gas-phase reaction V(NEt2)4 → V(NHEt)(NEt2)3 + C2H4 by ωB97M(2)//PBE0-D3(BJ) (remark: not checked against measurements) -> ΔH‡ (298 K), one step 263.8 kJ/mol
gas-phase reaction TiMe4 + HF → TiMe3F + CH4 by CCSD(T)//PBE0-D3(BJ) (remark: not checked against measurements; the reactants first form a complex; the barrier from the reactants' complex may be much higher) -> Δ‡H (one step, 298 K, from separated reactants) -7.1 kJ/mol
addition reaction MoOCl$_4$ + CH$_3$OH → Mo(CH$_3$O)(OH)Cl$_4$ in the gas phase by r2SCAN-D4//ωB97X-D3(BJ) (ωB97X-V for some structures) (remark: not checked against measurements) -> H(TS) − H(separated reactants) at 298 K on the singlet (S = 0) surface 59.7 kJ/mol
gas-phase Si$_2$H$_6$ activation by Ir(CH$_2$CHCH$_2$)(CO)$_2$ through oxidative addition to yield Ir(CH$_2$CHCH$_2$)(SiH$_3$)$_2$(CO)$_2$ by PW6B95-D3(BJ)//ωB97X-D3(BJ) (remark: the same calculation in ωB97M-V missed its lab check on activation energies) -> H(TS) − H(separated reactants) at 298 K on the singlet (S = 0) surface 21.4 kJ/mol
gas-phase reaction Al(N(CH3)2)2I → AlH(N(CH3)2)I + CH3NCH2 by RPBE//PBE0-D3(BJ) (remark: the same calculation in ωB97M-V missed its lab check on main-group barriers) -> enthalpy of activation at 298 K for a single step 150.2 kJ/mol
gas-phase reaction Zn(NEtMe)2 → Zn(NHMe)(NEtMe) + C2H4 by ωB97M(2)//PBE0-D3(BJ) (remark: not checked against measurements) -> ΔH‡ (298 K), one step 267.9 kJ/mol
the gas-phase reaction RhHBr2 → RhBr + HBr by r2SCAN-D4//PBE0-D3(BJ) (remark: not checked against measurements; the saddle lies below the separated products; the functionals disagree widely; a ground state's spin is unsure; the program warned about an electronic state; the products need a change of spin) -> ΔH‡ (298 K), one step 130.3 kJ/mol
the gas-phase reaction Be(OEt)2 → BeH(OEt) + MeCHO by r2SCAN-D4//PBE0-D3(BJ) (remark: not checked against measurements; the saddle lies below the separated products) -> ΔH‡ (298 K), one step 175.1 kJ/mol
gas-phase reaction SiMe2(OMe)2 + HF → SiMeF(OMe)2 + CH4 by r2SCAN-D4//PBE0-D3(BJ) (remark: not checked against measurements; the barrier from the reactants' complex may be much higher) -> Δ‡H (one step, 298 K, from separated reactants) 109.4 kJ/mol
gas-phase reaction Ga(NMe2)3 + H2O → Ga(NMe2)2(OH) + HNMe2 by ωB97M(2)//PBE0-D3(BJ) (remark: not checked against measurements; the reactants first form a complex; the barrier from the reactants' complex may be much higher) -> Δ‡H (one step, 298 K, from separated reactants) -17.1 kJ/mol
gas-phase reaction SiCl3(CH2CH2CH3) + Si(O)(OSiH3)3 → SiCl3(CH2CHCH3) + Si(OH)(OSiH3)3, second reactant: a molecular model of a non-bridging oxygen, which is an Si-O radical; surface modeled: silica by PW6B95-D3(BJ)//ωB97X-D3(BJ) (remark: not checked against measurements; a lower saddle may exist) -> enthalpy of the doublet transition state relative to the separated reactants at 298 K -30.6 kJ/mol
reaction of NbF$_5$ with CH$_3$OH to form Nb(CH$_3$O)F$_4$ and HF in the gas phase by CCSD(T)//ωB97X-D3(BJ) (remark: the same calculation in ωB97M-V missed its lab check on activation energies; the saddle lies below the separated products; its basis overbinds saddles with such heavy atoms, so the barrier is probably too low) -> H(TS) − H(separated reactants) at 298 K on the singlet (S = 0) surface -10.2 kJ/mol